Simulation summary

## Nb1 O24 P6 V5 (space group P1)
r²SCAN+U results
EFG tensor eigenvalue V<sub>zz</sub> for Nb: -1.70 ×10²¹ V/m²
EFG asymmetry (Nb): 0.60
absolute value of the nuclear quadrupole coupling constant of niobium: 13.1 MHz
maximum niobium nuclear quadrupole resonance (NQR) frequency: 2.13 MHz